{"compound": "GaPOSe3", "space_group": "P1", "method": "r2SCAN+D3(BJ)", "remark": "doubtful: it includes the strain energy of another functional's geometry", "formation energy [eV per atom]": -0.75}
{"compound": "Hf3STe3Se2", "space_group": "P1", "method": "r2SCAN+D3(BJ)", "formation energy [eV per atom]": -1.31}
{"compound": "BaAg2PtSi", "space_group": "I4mm", "method": "PET-OMAD-S (machine-learned potential)", "formation energy [eV per atom]": -0.36}
{"compound": "CaBe5P4", "space_group": "P-3m1", "method": "DFT-HSE06", "formation energy [eV per atom]": -0.48}
{"compound": "TiAlN2", "space_group": "I4_1/amd", "method": "r2SCAN+rVV10", "formation energy [eV per atom]": -1.63}
{"compound": "SrS2", "space_group": "Immm", "method": "PBEsol+D3(BJ)", "remark": "doubtful: it includes the strain energy of another functional's geometry", "formation energy [eV per atom]": -1.54}
{"compound": "Re3S3SeTe2", "space_group": "Cm", "method": "HSE06+D3(BJ)", "remark": "doubtful: it includes the strain energy of another functional's geometry", "formation energy [eV per atom]": -0.27}
{"compound": "Ti2HfCN2", "space_group": "Imm2", "method": "DFT-PBEsol", "formation energy [eV per atom]": -1.59}